DFT results

## PbTi2O5 (#59)
G0W0@r2SCAN (with r2SCAN's spin-orbit coupling added) results
calculated least direct gap by G0W0 with spin-orbit coupling: 4.27 eV
calculated excess of the least direct gap over the band gap by G0W0 with spin-orbit coupling: 0.20 eV

## SrIrGe3 (I4mm), (100) surface
DFT (r2SCAN) results
surface energy: 0.94 J/m²

## ZrZn2Sn (#123)
DFT (r2SCAN) results
formation energy: -0.35 eV per atom

## MgGeBr4 (#166)
r2SCAN+rVV10 results
density: 4.15 g/cm³
energy above competing phases: 13 meV/atom
cohesive energy: 3.09 eV/atom

## AgGaGeSe4 (#82), neutral Ga-site vacancy, Ga-rich
r2SCAN+rVV10 results
formation energy: 3.73 eV

## K2CuVTe4 (#70)
DFT (r2SCAN) results
shear modulus: 7 GPa
Young's modulus: 19 GPa

## IrCd7In16Ge8As32 (#42)
r2SCAN+rVV10 results
volume: 26.3 Å³ per atom

## ZrPtCu4 (F-43m), neutral Cu vacancy, Cu-rich
DFT (r2SCAN) results
formation energy: 0.98 eV

## Mg3Ni3MnO8 (#12)
r2SCAN+U results
bulk modulus: 168 GPa

## Fe6Ga (#166)
DFT (r2SCAN) results
shear modulus: 71 GPa
Young's modulus: 186 GPa

## Mg4Se3S (R3m)
r2SCAN+rVV10 results
density: 3.03 g/cm³
energy above competing phases: 36 meV/atom
cohesive energy: 3.79 eV/atom

## lead zinc niobate (#8)
hybrid DFT (HSE06) results
calculated band gap: 3.45 eV